Simulation summary

r2SCAN ΔSCF on r2SCAN+rVV10 geometries gives an F atom (bonded to O of the surface; accepting an H bond from O) of reacted F2 (split into FHO (with OH from the slab, with no bond to the surface) and F (on Si)) on α-quartz SiO2(0001) surface at a geminal hydroxyl coverage of 9.7 nm⁻² (coverage 0.70 per nm²) (remark: not checked against measurements; other products may be lower) an initial-state part of the F 1s shift (relative to F bonded to F in gaseous F2) of -1.25 eV.

r2SCAN ΔSCF on r2SCAN+rVV10 geometries predicts that an F atom (bonded to N of the surface) of reacted F2 (split into FH2N (with NH2 from the slab, with no bond to the surface) and F (on Si)) on β-Si3N4(0001) slab terminated by 6.0 NH2 and 6.0 NH per square nanometer of surface (coverage 0.67 per nm²) (remark: not checked against measurements; other products may be lower) has an initial-state part of the F 1s shift (relative to F bonded to F in gaseous F2) of -3.78 eV.

r2SCAN ΔSCF on r2SCAN+rVV10 geometries gives an F atom (bonded to W; accepting an H bond from O; one of 4 alike) of intact adsorbed WOF4 on hydroxylated α-Al2O3(0001) surface with 15.3 bridging OH groups per nm² (coverage 0.73 per nm²) (remark: not checked against measurements) an initial-state part of the F 1s shift (relative to F bonded to W in gaseous WOF4) of -1.18 eV.

r2SCAN ΔSCF on r2SCAN+rVV10 geometries gives an F atom (bonded to Xe, and to Ga of the surface) of intact adsorbed XeF2 on bare a-InGaZnO4 surface (coverage 0.86 per nm²) (remark: not checked against measurements; one small patch, and a learned potential made the glass; at best metastable, as a reacted form is lower) an initial-state part of the F 1s shift (relative to F bonded to Xe in gaseous XeF2) of 1.88 eV.

r2SCAN ΔSCF on r2SCAN+rVV10 geometries predicts that an F atom (in F4S, which has no bond to the surface; bonded to S; accepting an H bond from O; one of 2 alike) of reacted SF6 (split into F4S (with no bond to the surface) and 2 × F (on Ti)) on TiN(111) with a complete O monolayer at the would-be N positions and 1/3 ML of H bound to O (coverage 1.08 per nm²) (remark: not checked against measurements; an idealized termination; other products may be lower) has an initial-state part of the F 1s shift (relative to F bonded to S in gaseous SF6, after adding the adsorbate-free surface's work function) of -2.88 eV.

r2SCAN ΔSCF on r2SCAN+rVV10 geometries gives an F atom (in FS; bonded to S) of reacted SF4 (split into FS (on Si) and 3 × F (on Si)) on bare (100)-oriented silicon surface with asymmetric dimers in a primitive (2×2) pattern (coverage 0.85 per nm²) (remark: not checked against measurements; other products may be lower) an initial-state part of the F 1s shift (relative to F bonded to S in gaseous SF4, the mean over its unlike such atoms) of -1.15 eV.

r2SCAN ΔSCF on r2SCAN+rVV10 geometries gives an F atom (bonded to Mo, and to W of the surface; one of 2 alike) of intact adsorbed MoF6 on clean W(110) (coverage 0.88 per nm²) (remark: not checked against measurements; partly dissociated, with a bond stretched by over 18%; at best metastable, as a reacted form is lower) an initial-state part of the F 1s shift (relative to F bonded to Mo in gaseous MoF6, after adding the adsorbate-free surface's work function) of -1.29 eV.

r2SCAN ΔSCF on r2SCAN+rVV10 geometries gives an F atom (in F5W; bonded to W) of the adsorbed product of the step WF6 → WF5* + F* on clean Mo(110) (coverage 0.89 per nm²) (remark: not checked against measurements; the product may have lower forms) an initial-state part of the F 1s shift (relative to F bonded to W in gaseous WF6, after adding the adsorbate-free surface's work function) of -3.17 eV.

r2SCAN ΔSCF on r2SCAN+rVV10 geometries gives an F atom (bonded to Mo; F-Mo 1.83 Å; one of 2 alike) of intact adsorbed MoF6 on clean Cu(111) (coverage 1.14 per nm²) (remark: not checked against measurements) an initial-state part of the F 1s shift (relative to F bonded to Mo in gaseous MoF6, after adding the adsorbate-free surface's work function) of -1.50 eV.